| Formula | Space group | Theory | Result |
|---|---|---|---|
| C2H5ClN4 | P21/c | r²SCAN+rVV10 shifted to the HSE06 gap | real part of the refractive index at 589 nm with the electric field 41° off the a axis 1.58; refractive index for 589 nm light polarised parallel to the b-axis 1.64; principal index of refraction at λ = 589 nm with vibration direction 45° from c 1.78 |
| triclinic C$_{14}$H$_{14}$CoN$_{2}$O$_{8}$ | #2 | r²SCAN+rVV10 shifted to the HSE06 gap | n(589 nm) at 25° from the b axis 1.56; real part of the refractive index at 589 nm with the electric field 33° off the a axis 1.86; principal index of refraction at λ = 589 nm with vibration direction 22° from c 2.43 |
| AgSnO(PO4) | C2/c | r²SCAN shifted to the HSE06 gap | refractive index at 589 nm nearly normal to the bc plane 1.80; principal index of refraction at λ = 589 nm with vibration direction 5° from c 1.83; refractive index for 589 nm light polarised parallel to the b-axis 1.85 |
| C20H11N3 | P-1 | r²SCAN+rVV10 shifted to the HSE06 gap | real part of the refractive index at 589 nm with the electric field 26° off the a axis 1.71; n(589 nm) at 50° from the b axis 2.31; principal index of refraction at λ = 589 nm with vibration direction 32° from c 4.76 |
| monoclinic Cr2 Na3 S6 Sc1 | #12 | r²SCAN shifted to the HSE06 gap | refractive index along c* at a wavelength of 589 nm 2.45; refractive index for 589 nm light polarised parallel to the b-axis 2.79; n$_{a}$(589 nm) 2.79 |
| orthorhombic Ba1 Ca1 Si1 | #62 | r²SCAN shifted to the HSE06 gap | n$_{a}$(589 nm) 4.15; refractive index for 589 nm light polarised parallel to the b-axis 3.39; n$_{c}$(589 nm) 3.80 |
| Tl2NiPt3Se6 | P-3m1 | r²SCAN shifted to the HSE06 gap | ordinary refractive index at 589 nm 3.98; n$_{c}$(589 nm) 3.92 |
| tetragonal Ag2 Br4 Fe1 | #121 | r²SCAN+U+rVV10 shifted to the HSE06 gap | ordinary refractive index at 589 nm 1.98; n$_{c}$(589 nm) 2.02 |
| Na3Y2InO6 | C2/m | r²SCAN shifted to the HSE06 gap | refractive index along c* at a wavelength of 589 nm 1.80; n$_{a}$(589 nm) 1.89; refractive index for 589 nm light polarised parallel to the b-axis 1.89 |
| orthorhombic Be1 Cr1 Cs1 Se3 | #63 | r²SCAN+rVV10 shifted to the HSE06 gap | n$_{a}$(589 nm) 2.97; refractive index for 589 nm light polarised parallel to the b-axis 2.61; n$_{c}$(589 nm) 3.06 |
| monoclinic Cs2 Li2 Np1 Se4 | #12 | r²SCAN+rVV10 shifted to the HSE06 gap | principal index of refraction at λ = 589 nm with vibration direction 5° from c 2.29; refractive index for 589 nm light polarised parallel to the b-axis 2.45; refractive index at 589 nm nearly normal to the bc plane 2.51 |
| monoclinic Bi1 S6 Tl3 Y2 | #12 | r²SCAN+rVV10 shifted to the HSE06 gap | refractive index for 589 nm light polarised parallel to the b-axis 3.17; real part of the refractive index at 589 nm with the electric field 31° off the a axis 3.20; principal index of refraction at λ = 589 nm with vibration direction 14° from c 3.25 |